Crystal, System, Functional, Remark, ΔM_spin of the FM slab upon adsorption [μB per molecule]
pristine Ni(111), "ordered monolayer of the phosphonic acid C11H26NO3P (R-PO(OH)2 → RPO3H* + ½ H2, R = 11-aminoundecyl), surface density 4.81 molecules per nm², 1 in each cell", r2SCAN+rVV10 on rev-vdW-DF2 geometries, not checked against measurements; uncertain by about 0.2 μB, 0.1